Computed values

amorphous In-Ga oxide (In:Ga = 1:5), O atom (bonded to 2 In and 1 Ga; 2.51 Å from the defect) at interstitial H (charge +1; as a hydroxyl; nearest metals Ga at 2.3 Å, Ga at 2.5 Å, Ga at 2.6 Å, Ga at 2.7 Å and Ga at 2.9 Å)
functional: r²SCAN
remark: not checked against measurements; a learned potential made the glass; without the cell's charged background, about 0.2 eV higher per unit of positive charge; with the core hole its sign may differ
ΔE<sub>B</sub>(O 1s, initial state) with respect to the pristine-film O average: -0.54 eV
initial-state ΔBE(O 1s) vs. the same atom without the defect: 0.14 eV

bare Si(100) p(2x2) slab with tilted dimers, one impact of a neutral 5 eV F atom, at normal incidence, aiming point 0.1 Å from the highest Si atom, line of incidence 0.10 Å from surface Si and 1.82 Å from Si at a depth of 1.4 Å, substrate at 0 K
functional: r²SCAN
remark: not checked against measurements; one trajectory, not a mean
ΔE<sub>lasting</sub> = E(relaxed slab with F) + E(whatever left it, at rest) − E(untouched slab) − E(free F): -4.51 eV

bare (110) face of In<sub>0.5</sub>Ga<sub>0.5</sub>As, surface As atom (bonded to 2 Ga and In, and to Ga of the adsorbate; 0.4 Å below the adsorbate-free surface's top heavy atom) beside reacted GaMe3 (split into C2H6Ga (on As) and CH3 (on Ga)), 0.69 nm⁻² coverage
functional: r²SCAN ΔSCF on r²SCAN+rVV10 geometries
remark: its lab check passed, but had no case like this; the alloy is an ordered stand-in; other products may be lower
ΔE<sub>B</sub>(As 3d5/2) relative to the substrate line: 0.20 eV
initial-state contribution to the As 3d5/2 core-level shift relative to the substrate peak: 0.02 eV
relaxation contribution to the As 3d5/2 chemical shift with respect to the substrate peak: 0.18 eV

bixbyite In<sub>2</sub>O<sub>3</sub> (space group Ia-3), ruthenium incorporated on the indium sublattice (Ru<sub>In</sub>), charge +1, spin 1, on the In site with 6 O at a mean 2.18 Å, about Ci symmetry, nucleus: In with 6 O at 2.11 to 2.22 Å, 3.83 Å from the atom with the most spin, mean of 2 alike
functional: PBEsol on HSE06 geometries
indium-115 quadrupole coupling constant eQV_zz/h: -135 MHz
site spin magnetisation (Voronoi-cell integration): 0.004 electrons